When Br-site Te (Te_Br) (next to 1 Fe) in Cs3FeBr5 [No. 140] (1 out of 20) is calculated with DFT-r2SCAN, the calculated electronic gap between occupied and empty levels is 0.404 eV.
We ran HISS+SOC on GaNbO4 (gallium niobate) [No. 13] (remark: doubtful) and found that its harmonic mean of the directional hole effective masses is 1.540 mₑ.